* 2H-Ge, (101̄1) face, d_slab = 14.0 Å, hydrogen termination: GGA-PBE distance between the slab's top and bottom atomic planes, not counting H 13.77 Å, smallest separation between two non-hydrogen atoms 2.467 Å
* SiGe in P3̄m1, (112̄0) face, d_slab = 5.9 Å, hydrogen termination: GGA-PBE distance between the slab's top and bottom atomic planes, not counting H 3.986 Å, smallest separation between two non-hydrogen atoms 2.361 Å
* Si, (111) face, d_slab = 9.5 Å, hydrogen termination: GGA-PBE distance between the slab's top and bottom atomic planes, not counting H 7.039 Å, smallest separation between two non-hydrogen atoms 2.359 Å
* cubic diamond (C), (111) face, d_slab = 14.4 Å, hydrogen termination: GGA-PBEsol distance between the slab's top and bottom atomic planes, not counting H 12.79 Å, smallest separation between two non-hydrogen atoms 1.531 Å